* 4H-SiC, Si_C-H_i associate, 4H polytype, charge 0, spin 1/2, on the hexagonal site of C, about Cs symmetry, nucleus: C with 4 Si at 1.87 to 1.90 Å, 4.78 Å from the atom with the most spin: HSE06 (remark: this charge is never the stable one) smallest-magnitude principal value of the ¹³C hyperfine tensor 16.0 MHz, A(¹³C) principal value (second largest in magnitude) 16.2 MHz, ¹³C hyperfine principal value A_zz (largest in magnitude) 25.1 MHz, core contribution to A_iso(¹³C) -2.59 MHz
* C [Fd-3m], point defect Al_C, charge 0, spin 1/2, about C3v symmetry, nucleus: C with 4 C at 1.53 to 1.54 Å, 3.72 Å from the atom with the most spin, mean of 3 alike: HSE06 smallest-magnitude principal value of the ¹³C hyperfine tensor 1.95 MHz, A(¹³C) principal value (second largest in magnitude) 2.04 MHz, ¹³C hyperfine principal value A_zz (largest in magnitude) 6.84 MHz, core contribution to A_iso(¹³C) -1.34 MHz